Calculated properties

[rev-vdW-DF2] h-boron nitride, +3% (0001) biaxial strain, out-of-plane dimension fixed: average nearest-neighbor distance = 1.493 Å, shortest N nearest-neighbour distance = 1.493 Å, longest N–neighbour distance in the first coordination sphere = 1.493 Å
[PBEsol] Li₆MgBr₈ (lithium magnesium bromide) (Fm-3m), lattice parameters set to Li₆MgCl₈ values: average nearest-neighbor distance = 2.545 Å, average Br-site bond length (first coordination sphere) = 2.549 Å